Task: estimate the MS2 result for RbLi2SbBr6 (R-3).
Answer: E_form -1.35 eV per atom

Q: What does RPA@r²SCAN give for Li3Au3H4F2 (Cm)?
A: The E_form is -0.82 eV per atom.

Q: What does r²SCAN-L give for NbRh2Pd (P4/mmm)?
A: The E_form is -0.44 eV per atom.

Q: What does r²SCAN+rVV10 give for NbFePt2 (P4/mmm)?
A: The E_form is -0.46 eV per atom.

Task: estimate the PBEsol result for orthorhombic Ag2SO4.
Answer: E_form -0.88 eV per atom
Experimentally, it has a formation enthalpy of -170.5 kcal/mol, or -1.0562 eV/atom (II, 298 K).

Task: estimate the r²SCAN result for A-type Y2O3 (P-3m1).
Answer: E_form -3.88 eV per atom
Experimentally, Y2O3 (C-type, Ia-3) has a formation enthalpy of -1905 kJ/mol, or -3.949 eV/atom.

Q: What does optB88-vdW give for Y2CoCuC (P4/mmm)?
A: The E_form is -0.44 eV per atom.

Q: What does HSE06 give for InAu2Bi (Pmmn)?
A: The E_form is -0.14 eV per atom.